DFT results

Calculations on the Y-V-Ga compound Y$_{2}$VGa$_{6}$ (P$\bar{3}$m1) with r²SCAN yield a Ga 4p orbital occupancy per atom of 2.1 and a Ga 4p-band center vs. E$_{F}$ (occupied states) of -3.47 eV. Calculations on the Au-Zn-In-Sn compound Au$_{4}$ZnIn$_{2}$Sn$_{3}$ (P3m1) with r²SCAN yield an Au 5d orbital occupancy per atom of 9.6, an Au 5d-band center vs. E$_{F}$ (occupied states) of -5.30 eV, a Zn 3d orbital occupancy per atom of 10, a Zn 3d-band center vs. E$_{F}$ (occupied states) of -7.47 eV, an In 5s orbital occupancy per atom of 1.4 and an In 5s-band center vs. E$_{F}$ (occupied states) of -5.66 eV. Calculations on the V-Co-Al compound VCo$_{5}$Al$_{4}$ (P4/mmm) with r²SCAN yield a V 3d orbital occupancy per atom of 3.9, a V 3d-band center vs. E$_{F}$ (occupied states) of -2.42 eV, a Co 3d orbital occupancy per atom of 8.0, a Co 3d-band center vs. E$_{F}$ (occupied states) of -2.12 eV, an Al 3p orbital occupancy per atom of 2.4 and an Al 3p-band center vs. E$_{F}$ (occupied states) of -4.24 eV. With r²SCAN, we obtain for the lanthanum iridium arsenide LaIrAs (P6$_{3}$/mmc) an As 4s orbital occupancy per atom of 1.5, an As 4s-band center vs. E$_{F}$ (occupied states) of -11.57 eV, an As 4p orbital occupancy per atom of 3.6 and an As 4p-band center vs. E$_{F}$ (occupied states) of -3.78 eV. With r²SCAN, we obtain for LiUO$_{2}$(BO$_{3}$) (P2$_{1}$/c) an O 2p orbital occupancy per atom of 4.6 and a mean energy of the filled oxygen 2p states measured from the valence band edge of -2.53 eV. With r²SCAN, we obtain for the Ti-Pt-Al compound TiPt$_{3}$Al$_{2}$ (P$\bar{3}$m1) a Ti 3d orbital occupancy per atom of 2.8, a Ti 3d-band center vs. E$_{F}$ (occupied states) of -2.67 eV, a Pt 5d orbital occupancy per atom of 9.0, a Pt 5d-band center vs. E$_{F}$ (occupied states) of -4.26 eV, an Al 3p orbital occupancy per atom of 2.3 and an Al 3p-band center vs. E$_{F}$ (occupied states) of -4.72 eV. With r²SCAN, we obtain for La3IrIn3Ge2 (P-62m) a La 5d orbital occupancy per atom of 2.2, a La 5d-band center vs. E$_{F}$ (occupied states) of -2.47 eV, a La 4f orbital occupancy per atom of 0.2, a La 4f-band center vs. E$_{F}$ (occupied states) of -1.91 eV, an Ir 5d orbital occupancy per atom of 8.0 and an Ir 5d-band center vs. E$_{F}$ (occupied states) of -2.63 eV. Calculations on big-cube Zr$_{4}$Cu$_{2}$O with r²SCAN yield a Zr 4d orbital occupancy per atom of 3.1, a Zr 4d-band center vs. E$_{F}$ (occupied states) of -1.83 eV, a Cu 3d orbital occupancy per atom of 9.6, a Cu 3d-band center vs. E$_{F}$ (occupied states) of -3.37 eV, an O 2p orbital occupancy per atom of 4.8 and an O 2p-band center vs. E$_{F}$ (occupied states) of -7.13 eV. Calculations on SrCa2Bi2 (P-3m1) with r2SCAN+rVV10 yield a Bi 6s orbital occupancy per atom of 1.8, a mean energy of the filled bismuth 6s states measured from the valence band edge of -9.74 eV, a Bi 6p orbital occupancy per atom of 5.0 and a mean energy of the filled bismuth 6p states measured from the valence band edge of -1.15 eV. With r²SCAN, we obtain for silver fluoride (Pmmn) an Ag 4d orbital occupancy per atom of 9.9, an Ag 4d-band center vs. E$_{F}$ (occupied states) of -1.72 eV, a F 2p orbital occupancy per atom of 5.7 and a F 2p-band center vs. E$_{F}$ (occupied states) of -4.13 eV. With r²SCAN, we obtain for the Mg-Pd-Zn compound Mg$_{2}$Pd$_{3}$Zn$_{2}$ (Cmmm) a Pd 4d orbital occupancy per atom of 9.6, a Pd 4d-band center vs. E$_{F}$ (occupied states) of -3.31 eV, a Zn 3d orbital occupancy per atom of 10 and a Zn 3d-band center vs. E$_{F}$ (occupied states) of -7.44 eV. With r²SCAN, we obtain for the lanthanum palladium gallium germanide La$_{3}$PdGa$_{3}$Ge$_{2}$ (P$\bar{6}$2m) a Ge 4p orbital occupancy per atom of 2.7 and a Ge 4p-band center vs. E$_{F}$ (occupied states) of -2.24 eV. With r2SCAN+rVV10, we obtain for C22H18N4O2 (P-1) a C 2p orbital occupancy per atom of 2.7, a mean energy of the filled carbon 2p states measured from the valence band edge of -5.40 eV, a H 1s orbital occupancy per atom of 0.6, a mean energy of the filled hydrogen 1s states measured from the valence band edge of -6.44 eV, an O 2p orbital occupancy per atom of 4.7 and a mean energy of the filled oxygen 2p states measured from the valence band edge of -5.02 eV. Calculations on Y$_{2}$Te$_{4}$SO$_{14}$ (P$\bar{1}$) with r²SCAN yield a S 3p orbital occupancy per atom of 1.2, a mean energy of the filled sulfur 3p states measured from the valence band edge of -6.19 eV, an O 2p orbital occupancy per atom of 5.0 and a mean energy of the filled oxygen 2p states measured from the valence band edge of -2.56 eV. Calculations on Rb4PbU3S12 (Im-3m) with r2SCAN+rVV10 yield a Rb 4p orbital occupancy per atom of 6.0, a mean energy of the filled rubidium 4p states measured from the valence band edge of -10.21 eV, a Pb 6s orbital occupancy per atom of 1.8, a mean energy of the filled lead 6s states measured from the valence band edge of -6.86 eV, a Pb 6p orbital occupancy per atom of 1.6 and a U 6d orbital occupancy per atom of 3.0. Calculations on the Y-Au-In compound Y$_{2}$Au$_{3}$In (Fmmm) with r²SCAN yield an In 5p orbital occupancy per atom of 2.6 and an In 5p-band center vs. E$_{F}$ (occupied states) of -2.60 eV. With r2SCAN+rVV10, we obtain for the yttrium bismuth arsenide Y$_{2}$BiAs (P6$_{3}$/mmc) an Y 4d orbital occupancy per atom of 1.9, a Bi 6s orbital occupancy per atom of 1.6, a Bi 6s-band center vs. E$_{F}$ (occupied states) of -10.55 eV, a Bi 6p orbital occupancy per atom of 3.8, a Bi 6p-band center vs. E$_{F}$ (occupied states) of -2.00 eV and an As 4s orbital occupancy per atom of 1.5. With r²SCAN, we obtain for the La-Sn compound La$_{7}$Sn$_{3}$ (C2/m) a La 5d orbital occupancy per atom of 2.2, a La 5d-band center vs. E$_{F}$ (occupied states) of -1.38 eV, a La 4f orbital occupancy per atom of 0.1, a La 4f-band center vs. E$_{F}$ (occupied states) of -0.99 eV, a Sn 5s orbital occupancy per atom of 1.3 and a Sn 5s-band center vs. E$_{F}$ (occupied states) of -7.11 eV. With r2SCAN+rVV10, we obtain for Ru$_{3}$(CO)$_{6}$Cl$_{6}$·8H$_{2}$O (P$\bar{1}$) an O 2p orbital occupancy per atom of 4.7, a mean energy of the filled oxygen 2p states measured from the valence band edge of -7.82 eV, a Cl 3p orbital occupancy per atom of 5.5 and a mean energy of the filled chlorine 3p states measured from the valence band edge of -4.11 eV. With r²SCAN, we obtain for CeNiGe2 (Cmcm) a Ce 5d orbital occupancy per atom of 2.3, a Ce 5d-band center vs. E$_{F}$ (occupied states) of -2.79 eV, a Ce 4f orbital occupancy per atom of 1.1, a Ce 4f-band center vs. E$_{F}$ (occupied states) of -0.45 eV, a Ni 3d orbital occupancy per atom of 8.9 and a Ni 3d-band center vs. E$_{F}$ (occupied states) of -2.28 eV. Calculations on the palladium indium antimonide Pd$_{8}$InSb$_{2}$ (C2/m) with r²SCAN yield a Pd 4d orbital occupancy per atom of 9.4, a Pd 4d-band center vs. E$_{F}$ (occupied states) of -2.81 eV, an In 5s orbital occupancy per atom of 1.1, an In 5s-band center vs. E$_{F}$ (occupied states) of -6.26 eV, an In 5p orbital occupancy per atom of 2.0 and an In 5p-band center vs. E$_{F}$ (occupied states) of -3.38 eV. With r²SCAN, we obtain for the nickel tantalum selenide Ni$_{2}$Ta$_{9}$Se$_{6}$ (P$\bar{6}$2m) a Ni 3d orbital occupancy per atom of 8.6, a Ni 3d-band center vs. E$_{F}$ (occupied states) of -2.92 eV, a Ta 5d orbital occupancy per atom of 4.1, a Ta 5d-band center vs. E$_{F}$ (occupied states) of -2.73 eV, a Se 4p orbital occupancy per atom of 4.4 and a Se 4p-band center vs. E$_{F}$ (occupied states) of -4.63 eV. With r2SCAN+U, we obtain for the nickel scandium tin oxide Ni$_{2}$ScSnO$_{6}$ (R3) a Ni 3d orbital occupancy per atom of 8.1, a Ni 3d-band center vs. E$_{F}$ (occupied states) of -3.30 eV, a Sc 3d orbital occupancy per atom of 1.1, a Sc 3d-band center vs. E$_{F}$ (occupied states) of -3.57 eV, a Sn 5s orbital occupancy per atom of 0.6 and a Sn 5s-band center vs. E$_{F}$ (occupied states) of -6.96 eV. Calculations on BiCuPtSe3 (P212121) with r²SCAN yield a Bi 6s orbital occupancy per atom of 1.9, a mean energy of the filled bismuth 6s states measured from the valence band edge of -10.86 eV, a Bi 6p orbital occupancy per atom of 2.5, a Cu 3d orbital occupancy per atom of 9.7, a mean energy of the filled copper 3d states measured from the valence band edge of -2.11 eV and a Pt 5d orbital occupancy per atom of 8.8. With r2SCAN+rVV10, we obtain for Ba2SnSbAs (P21/m) a Ba 5p orbital occupancy per atom of 6.0, a mean energy of the filled barium 5p states measured from the valence band edge of -13.85 eV, a Sn 5s orbital occupancy per atom of 1.6, a mean energy of the filled tin 5s states measured from the valence band edge of -7.46 eV, a Sn 5p orbital occupancy per atom of 2.8 and a Sb 5s orbital occupancy per atom of 1.7. With r2SCAN+U, we obtain for AlCrAsO6 (P-31c) an As 4p orbital occupancy per atom of 1.1, an As 4p-band center vs. E$_{F}$ (occupied states) of -6.21 eV, an O 2p orbital occupancy per atom of 5.0 and an O 2p-band center vs. E$_{F}$ (occupied states) of -3.52 eV. Calculations on the rubidium palladium aluminum fluoride RbPdAlF$_{6}$ (Pnma) with r²SCAN yield a Rb 4p orbital occupancy per atom of 6.0, a mean energy of the filled rubidium 4p states measured from the valence band edge of -9.11 eV, a Pd 4d orbital occupancy per atom of 8.3, a mean energy of the filled palladium 4d states measured from the valence band edge of -1.83 eV, an Al 3p orbital occupancy per atom of 0.5 and a mean energy of the filled aluminum 3p states measured from the valence band edge of -5.87 eV. Calculations on C$_{12}$H$_{10}$CrO$_{6}$ (P2$_{1}$) with r2SCAN+rVV10 yield an O 2p orbital occupancy per atom of 4.3 and a mean energy of the filled oxygen 2p states measured from the valence band edge of -5.22 eV. Calculations on the rubidium neptunium plutonium sulfide Rb$_{2}$NpPu$_{2}$S$_{6}$ (C2/m) with r2SCAN+rVV10 yield a Pu 5f orbital occupancy per atom of 5.3, a mean energy of the filled plutonium 5f states measured from the valence band edge of -0.61 eV, a S 3p orbital occupancy per atom of 4.6 and a mean energy of the filled sulfur 3p states measured from the valence band edge of -2.67 eV. With r2SCAN+rVV10, we obtain for C$_{14}$H$_{20}$Cl$_{2}$N$_{4}$O$_{4}$ (P$\bar{1}$) a N 2p orbital occupancy per atom of 3.0, a mean energy of the filled nitrogen 2p states measured from the valence band edge of -4.31 eV, a Cl 3p orbital occupancy per atom of 5.1 and a mean energy of the filled chlorine 3p states measured from the valence band edge of -3.31 eV. With r²SCAN, we obtain for the Mn-Co-Ga compound MnCo$_{3}$Ga$_{2}$ (P$\bar{3}$m1) a Ga 4p orbital occupancy per atom of 2.5 and a Ga 4p-band center vs. E$_{F}$ (occupied states) of -4.02 eV. Calculations on the Hf-Cr-In compound Hf$_{6}$CrIn$_{2}$ (P$\bar{6}$2m) with r²SCAN yield an In 5p orbital occupancy per atom of 2.5 and an In 5p-band center vs. E$_{F}$ (occupied states) of -2.37 eV.